Simulation summary

orthorhombic iron(III) oxide bromide (Pca21) by r2SCAN+U => crystal density 3.66 g/cc, energy above the convex hull of competing phases 63 meV/atom
orthorhombic Mn2 Se4 Ti1 (Cmmm) by r2SCAN => volume per atom 21.7 A^3/atom